Calculated properties

Crystal; Symmetry; System; Theory; Result
hcp Fe; P63/mmc; -; vdW-DF2; lowest optical phonon frequency at Γ (imaginary shown as negative) 216.1 cm-1
Na3TeF; Pm-3m; at 6 GPa; DFT-PBEsol; "lowest optical phonon frequency at Γ (imaginary shown as negative) 137.1 cm-1; orientationally averaged electronic relative permittivity ε_r,∞ 4.159; long-wavelength index of refraction (isotropic average) 2.039; birefringence (n_e − n_o) 0.000"